Calculations on Fm-3m Ag(111) on P-3m1 BaMg2As2(0001) with r2SCAN+rVV10 (remark: this method failed a lab check: work of separation) yield a work of separation (WoS) of 1.13 J/m^2.
Calculations on Au(111) [Fm-3m] deposited on BaO<sub>2</sub>(001) [I4/mmm] with r2SCAN+rVV10 (remark: this method failed a lab check: work of separation) yield a work of separation (WoS) of 0.657 J/m^2.
With r2SCAN+rVV10, we obtain for Sr<sub>3</sub>P<sub>4</sub>(010) [Fdd2] deposited on Si(110) [Fd-3m] a work of separation (WoS) of 1.33 J/m^2, a minimum atom–atom distance between film and substrate of 2.29 Å and an interfacial dipole energy of -2.13 eV.
With r2SCAN+rVV10, we obtain for ZrMo<sub>2</sub>(100) [Fd-3m] deposited on NbIr(100) [P4/mmm] a work of separation (WoS) of 5.30 J/m^2, a minimum atom–atom distance between film and substrate of 2.50 Å and a contact potential difference of -1.07 eV.
Calculations on MoSi<sub>2</sub>(110) [I4/mmm] deposited on Bi<sub>2</sub>O<sub>2</sub>Te(101) [I4/mmm], fit 2 with r2SCAN+rVV10 (remark: this method failed a lab check: work of separation) yield a work of separation (WoS) of 1.00 J/m^2.
With r2SCAN+rVV10, we obtain for YZn(110) [Pm-3m] deposited on ScNiSb(110) [F-43m] (remark: this method failed a lab check: work of separation) a work of separation (WoS) of 2.39 J/m^2.
Calculations on Pm-3m BaZrO3(110) on P3m1 CuScS2(11-20) with r2SCAN+rVV10 yield a work of separation (WoS) of 1.42 J/m^2, a minimum atom–atom distance between film and substrate of 2.00 Å and an interfacial dipole energy of -1.45 eV.
Calculations on P4/nmm SrTiN2(001) on Pm-3m SrTiO3(100) with r2SCAN+rVV10 yield a work of separation (WoS) of 3.22 J/m^2, a minimum atom–atom distance between film and substrate of 2.04 Å and an interfacial dipole energy of -2.62 eV.
Calculations on Al(111) [Fm-3m] deposited on TaSb<sub>2</sub>(20-1) [C2/m] with r2SCAN+rVV10 yield a work of separation (WoS) of 1.34 J/m^2, a minimum atom–atom distance between film and substrate of 2.71 Å and a contact potential difference of -0.848 eV.
With r2SCAN+rVV10, we obtain for ZnGa<sub>2</sub>O<sub>4</sub>(111) [Fd-3m] deposited on K<sub>3</sub>Sb(10-10) [P6<sub>3</sub>/mmc], fit 2 a work of separation (WoS) of 1.80 J/m^2, a minimum atom–atom distance between film and substrate of 2.48 Å and an interfacial dipole energy of 0.685 eV.
Calculations on CoAsS(120) [Pca2<sub>1</sub>] deposited on CuGaSe<sub>2</sub>(101) [I-42d] with r2SCAN+rVV10 yield a work of separation (WoS) of 0.852 J/m^2, a minimum atom–atom distance between film and substrate of 2.19 Å and an interfacial dipole energy of -0.0142 eV.
Calculations on Mn<sub>2</sub>Au(001) [I4/mmm] deposited on W(110) [Im-3m], fit 3 with r2SCAN+rVV10 yield a work of separation (WoS) of 4.19 J/m^2, a minimum atom–atom distance between film and substrate of 2.45 Å and a contact potential difference of -1.06 eV.
Calculations on Cu(100) [Fm-3m] deposited on SrPo(100) [Fm-3m] with r2SCAN+rVV10 (remark: this method failed a lab check: work of separation) yield a work of separation (WoS) of 1.13 J/m^2.
With r2SCAN+rVV10, we obtain for MgGeN<sub>2</sub>(010) [Pna2<sub>1</sub>] deposited on ZnS(110) [F-43m], fit 2 a work of separation (WoS) of 0.689 J/m^2, a minimum atom–atom distance between film and substrate of 2.09 Å and an interfacial dipole energy of -1.16 eV.
Calculations on Pmc21 AlInN2(100) [wurtzite (11-20)] on Ibam SiS2(010) with r2SCAN+rVV10 yield a work of separation (WoS) of 0.525 J/m^2, a minimum atom–atom distance between film and substrate of 2.60 Å and an interfacial dipole energy of 1.26 eV.
With r2SCAN+rVV10, we obtain for P21 HfZrO4(001) [ferroelectric hafnia (100)] on R-3m Sb2Te3(0001) a work of separation (WoS) of 0.334 J/m^2, a minimum atom–atom distance between film and substrate of 3.16 Å and an interfacial dipole energy of 0.212 eV.
With r2SCAN+rVV10, we obtain for AuSn(10-10) [P6<sub>3</sub>/mmc] deposited on InGaN<sub>2</sub>(010) [Pmc2<sub>1</sub>] [wurtzite (10-10)] (remark: this method failed a lab check: work of separation) a work of separation (WoS) of 1.82 J/m^2.
With r2SCAN+rVV10, we obtain for LaSe(100) [Fm-3m] deposited on CdTe(100) [F-43m] (remark: this method failed a lab check: work of separation) a work of separation (WoS) of 0.956 J/m^2.
Calculations on Pnnm FeSe2(010) on Fm-3m SrO(100), fit 2 with r2SCAN+rVV10 yield a work of separation (WoS) of 0.450 J/m^2, a minimum atom–atom distance between film and substrate of 3.18 Å and an interfacial dipole energy of 1.06 eV.
With r2SCAN+rVV10, we obtain for Li<sub>3</sub>PO<sub>4</sub>(101) [Pnma] deposited on InP(100) [F-43m] a work of separation (WoS) of 0.780 J/m^2, a minimum atom–atom distance between film and substrate of 2.18 Å and an interfacial dipole energy of -0.839 eV.
Calculations on CuBr(110) [F-43m] deposited on YPtSb(110) [F-43m] with r2SCAN+rVV10 yield a work of separation (WoS) of 1.15 J/m^2, a minimum atom–atom distance between film and substrate of 2.47 Å and an interfacial dipole energy of 1.23 eV.
Calculations on P6222 TaGe2(0001) on P6222 NbGe2(0001), fit 3 with r2SCAN+rVV10 yield a work of separation (WoS) of 4.13 J/m^2, a minimum atom–atom distance between film and substrate of 2.65 Å and a contact potential difference of 0.221 eV.
With r2SCAN+rVV10, we obtain for TiC(100) [Fm-3m] deposited on CaMg<sub>2</sub>As<sub>2</sub>(0001) [P-3m1], fit 2 (remark: this method failed a lab check: work of separation) a work of separation (WoS) of 0.971 J/m^2.
Calculations on LaMg(111) [Pm-3m] deposited on HgIn(01-12) [R-3m] with r2SCAN+rVV10 yield a work of separation (WoS) of 2.16 J/m^2, a minimum atom–atom distance between film and substrate of 2.99 Å and a contact potential difference of -1.61 eV.